Simulation summary

monoclinic W2Te3S in Cm, 2D sheet, 2 layers
functional: HSE06@PBE
remark: doubtful
IP: 4.84 eV

1T-HfS2, 2D sheet, 1 layer
functional: MS2
IP: 6.63 eV

trigonal InGaSeTe in P3m1, 2D sheet, 2 layers
functional: PBE+D3(BJ)
IP: 5.01 eV

monoclinic lithium cobalt fluoride (LiCoF4) in P2_1/c, (010)-oriented surface, 4.8 Å film
functional: r²SCAN+rVV10
remark: not the ground state
IP: 8.25 eV

rhombohedral yttrium nickel bismuth antimonide (Y2Ni2BiSb) in R3m, (11-20)-oriented surface, 4.5 Å film
functional: r²SCAN
IP: 3.53 eV

InTe in R3m, sheet, 2 layers
functional: LDA
remark: doubtful
IP: 5.02 eV

trigonal In2TeSe in P3m1, 2D sheet, 3 layers
functional: rev-vdW-DF2
remark: doubtful
IP: 5.57 eV

zinc-blende ZnSe in F-43m, (110) surface, 15.9 Å film
functional: PBEsol
IP: 5.65 eV
measured: ionisation energy 6.82 eV ((110) face, photothreshold)

cubic aluminum nitride (AlN) in F-43m, (110)-oriented surface, 18.6 Å film
functional: r²SCAN
IP: 5.89 eV
measured: AlN (P63mc): ionisation energy 9.5 eV (air-exposed epitaxial film, unchanged after sputter and anneal, synchrotron ARUPS)

cesium potassium bromide (CsKBr2), slab model of the (11-20) surface, about 7 Å thick, with Tl for the outermost Cs
functional: PBE
IP: 5.66 eV

TaVO5 in P21/m, (010) surface, 3.7 Å film
functional: vdW-DF-cx
IP: 6.63 eV

InGaSe2 in P-3m1, sheet, 2 layers
functional: PBE+D3(BJ)
IP: 5.48 eV

orthorhombic yttrium indium nitride (Y4InN5) in Immm, (010)-oriented surface, 7.3 Å film
functional: PBEsol
IP: 3.52 eV

In2Ga4SeS5 in Cm, sheet, 1 layer
functional: PBE+D3
remark: doubtful
IP: 6.05 eV

zinc-blende HgSe in F-43m, (110)-oriented surface, 13.0 Å film
functional: PBEsol
IP: 5.24 eV
measured: HgSe (F-43m): ionisation energy 5.8 eV (photoelectric threshold)

chalcopyrite CuGaSe2, (110)-oriented surface, 5.9 Å film
functional: PBEsol
IP: 5.33 eV

rucklidgeite (PbBi2Te4) in R-3m, 2D sheet, 1 layer
functional: optB86b-vdW
IP: 5.53 eV

monoclinic PtSiSe2TeS in Cm, 2D sheet, 2 layers
functional: rev-vdW-DF2
remark: doubtful
IP: 5.84 eV

2H-AlP, (11-20)-oriented surface, 9.7 Å film
functional: PBEsol
IP: 5.80 eV

Ge5Si in Imm2, (100) surface, 4.0 Å film, hydrogen-capped
functional: PBE
IP: 4.99 eV

zinc-blende CuCl, (110)-oriented surface, 5.6 Å film
functional: HSE06
IP: 6.59 eV

In3TeSeS in Cm, sheet, 2 layers
functional: LDA
IP: 5.60 eV

m-HfO2, (001)-oriented surface, 7.8 Å film
functional: PBEsol
remark: doubtful: the cells may differ in a second way, such as a distortion that only some of them made, so their differences needn't come from the stated change
IP: 7.24 eV

monoclinic AlGaO3 in C2/m, (100)-oriented surface, 11.8 Å film
functional: PBE
IP: 7.11 eV

trigonal Sr-Mg-Bi compound SrMg2Bi2 in P-3m1, (11-20)-oriented surface, 7.3 Å film
functional: PBE
IP: 4.13 eV

ZB GaAs, (110)-oriented surface, 6.0 Å film
functional: HSE06@PBE
IP: 5.39 eV
measured: ionisation energy 5.48 eV (single crystal, (110) face, 1x1 surface)

BiSbTe3, sheet
functional: PBEsol
IP: 5.24 eV

rhombohedral SnSb2S2Te2 in R3m, 2D sheet, 2 layers
functional: LDA
remark: doubtful
IP: 5.33 eV

tungsten sulfide (WS2), neutral S_W in a sheet, 36-atom cell
functional: LDA
IP: 5.49 eV

rhombohedral indium gallium oxide (InGaO3) in R-3, (0001)-oriented surface, 9.4 Å film
functional: PBE+D3(BJ)
IP: 6.47 eV

monoclinic sodium gold oxide (NaAuO2) in C2/m, (100)-oriented surface, 11.9 Å film
functional: PBE+D4
IP: 5.56 eV

rhombohedral Si2GeSn in R3m, (11-20)-oriented surface, 4.1 Å film, hydrogen-capped
functional: revPBE
IP: 4.94 eV